Simulation summary

crystal  symmetry  functional  result
PbHfF6  Cmme  r2SCAN meta-GGA  Hf–F nearest-neighbor distance 2.03 Å; Pb–F nearest-neighbor distance 2.45 Å
K3Ac3HfS8  R-3m  r2SCAN+rVV10  per-atom electron population of the occupied K(3p) states 6.0; mean energy of the filled potassium 3p states measured from the valence band edge -12.42 eV; per-atom electron population of the occupied Ac(6d) states 1.7; per-atom electron population of the occupied Ac(5f) states 0.5; mean energy of the filled actinium 5f states measured from the valence band edge -1.94 eV; per-atom electron population of the occupied Hf(5d) states 2.5
Mg4Pt15Al  P4/mmm  r2SCAN meta-GGA  Pt–Al nearest-neighbor distance 2.73 Å; shortest Pt–Pt bond length 2.73 Å; Mg–Pt nearest-neighbor distance 2.77 Å
SrPd4CuSb2  R-3m  r2SCAN meta-GGA  computed band gap including spin-orbit coupling 0.00 eV